Calculated properties

compound, system, method, remark, ⁶⁷Zn quadrupolar coupling constant C_Q [MHz], quadrupolar asymmetry
underdense amorphous InGaZnO4 of density 5.24 g/cm³, "Zn atom (bonded to 4 O at 1.89 to 2.10 Å), pristine, quenched model 1", DFT (r2SCAN), such values missed their lab check; a learned potential made the glass, -25.7, 0.62